First-principles data

pristine (100)-oriented Si₀.₅Ge₀.₅ surface with p(2×2)-ordered asymmetric dimers, recoil ejection of Ge from the surface, kick 50° from the outward normal at a random open azimuth to the Ge atom, which has 2 Ge-Ge and 1 Ge-Si bonds to the surface and is outermost, 1.22 nm² cell at 0 K, one trajectory after a recoil of 11.74 eV by r²SCAN molecular dynamics => potential energy change at 14.46 fs 1.29 eV, potential energy change at 30.63 fs 3.26 eV, potential energy change at 50.62 fs 4.48 eV, potential energy change at 71.95 fs 5.04 eV, potential energy change at 96.1 fs 5.17 eV, potential energy change at 122.44 fs 5.15 eV
the gas-phase dissociative electron attachment e⁻ + CoMe(CO)4 → CoMe(CO)3⁻ + CO by ωB97M-V//ωB97X-D3(BJ) (remark: not checked against measurements; the double hybrid and the other functionals disagree) => thermochemical reaction threshold ΔE(0 K) -0.40 eV
amorphous InGaZnO4, O atom (bonded to 1 In and 3 Zn; 3.28 Å from the defect) at an O vacancy (charge 0; the missing O was bonded to 1 In and 3 Zn; nearest metals In at 1.6 Å, Zn at 1.8 Å, Zn at 2.2 Å, Zn at 2.6 Å and In at 3.2 Å) by HSE06 on r²SCAN geometries (remark: such values missed their lab check; a learned potential made the glass) => oxygen-17 quadrupolar coupling C_Q -2.86 MHz
CH₃O(ads) → CH₃(ads) + O(ads) on RhAl(110) with mixed Al/Rh termination by RPBE//rev-vdW-DF2 => reaction barrier measured from the adsorbed reactant 1.42 eV
B2 TiOs (space group #221), r2SCAN structure by r²SCAN + Boltzmann transport with a constant mean free path (remark: this method missed its lab check) => low-field Hall coefficient R_0 at T = 295 K 3.50 ×10⁻¹⁰ m³/C
transition state of the gas-phase ligand exchange Ru(EtCp)2 + AlH3 → RuH(EtCp) + AlH2(EtCp), singlet path, step 1 of 2 by ωB97X-D3(BJ) => r_Ru–C (bond cleaved in the reaction) 2.15 angstrom, Ru-C MBO (bond broken on reaction) 1.69, r_Al–H (bond cleaved in the reaction) 1.61 angstrom, Al-H MBO (bond broken on reaction) 0.75, d(Ru–H) for the bond formed by the reaction 2.23 angstrom, Mayer bond order of the Ru–H bond formed in the reaction 0.19
the reaction SiHCH3* → SiCH3* + H* on Si-terminated tetragonal MoSi2(112) by harmonic transition-state theory on r²SCAN+rVV10//rev-vdW-DF2 (remark: the same calculation in rev-vdW-DF2 missed its lab check on barriers; the surface itself rearranges) => base-10 logarithm of the per-site reverse rate constant in s⁻¹ at 300 °C and unit coverages 4.3
an isolated pair of neutral Be and Cd atoms, lowest electronic state found, relative to the separate atoms by scalar-relativistic LDA (remark: not checked against measurements) => interaction potential at an internuclear distance of 0.4 Å 773.3 eV, interaction potential at an internuclear distance of 0.45 Å 563.9 eV, interaction potential at an internuclear distance of 0.5 Å 423.3 eV, interaction potential at an internuclear distance of 0.6 Å 252.6 eV, interaction potential at an internuclear distance of 0.7 Å 154.3 eV, interaction potential at an internuclear distance of 0.8 Å 94.10 eV
the gas-phase dissociation GeMeI3 → GeI3 + CH3 by r²SCAN-D4//ωB97X-D3(BJ) (remark: not checked against measurements) => BDE(0 K) 2.65 eV
surface step Al(CH₃)₃* + RuF₅* → Al(CH₃)₃F* + RuF₄* on the aluminum-terminated (100) face of RuAl by rev-vdW-DF2 (remark: this method missed its lab check; a lower minimum lies just before the saddle; DFT didn't follow the whole path) => energy barrier measured from the isolated adsorbed reactants 0.31 eV
superlattice of alternating (110) layers of perovskite SrTiO₃ and CaHfO₃, 1 and 1 cation planes in turn, stress-free, space group Ccc2, pseudocubic axes a ≤ b by LDA (remark: not checked against measurements; omits the quantum motion that keeps real SrTiO3 non-polar) => avg. Ti polar shift ∥ a 0.000 angstrom, mean polar off-centring of titanium along the b axis 0.000 angstrom, average polar displacement of Ti along c 0.213 angstrom
the gas-phase reaction [AlCl2(NEt2)]2 → 2 AlCl2(NEt2) by ωB97M(2)//PBE0-D3(BJ) (remark: not checked against measurements) => enthalpy of dissociation at 298 K 278.0 kJ/mol
Ru(0001) with no preadsorbed species, band of the antisymmetric Ru-O stretch of O bonded to C and three Ru (mixed with the skeletal bend at Ru bonded to O and 9 Ru; 2 modes per cell) at the reacting site before the step OMe* + H* → MeOH (earlier: MeOH dissociates at a bond to H), 1.0 nm² cell by r²SCAN+rVV10 (remark: not checked against measurements) => infrared band strength per cell for out-of-plane polarisation 0.2 km/mol
AlMe2Cl adsorbed on InP(100)-(2×2), ending in P dimers with one H each, coverage 0.72 per nm², intact by RPBE-D3//r²SCAN+rVV10 (remark: not checked against measurements; counts from the monomer, though the vapour can be largely dimers; at best metastable, as a reacted form is lower in r2SCAN+rVV10) => adsorption energy E_ads (negative = exothermic) -1.27 eV
HfO₂ in the polar orthorhombic Pca2_1 structure with La replacing 6.25% and Al replacing 6.25% of the cations, charge-balanced by vacancies on 3.12% of the O sites, stress-free, one quasi-random Hf28La2Al2O62 cell by PBEsol (remark: not checked against measurements; the polar phase is strongly distorted) => a 5.241 angstrom, unit-cell dimension along the b axis 5.039 angstrom, c-axis lattice constant 5.081 angstrom
m-HfO₂, Hf-site Co, charge 0, spin 5/2, about C1 symmetry, nucleus: O with 3 Hf at 2.13 to 2.25 Å and 1 Co at 2.14 Å, 2.14 Å from the atom with the most spin by HSE06 (remark: a lower, rearranged state exists) => spin-up minus spin-down p occupation in the atom's PAW sphere 0.065 electrons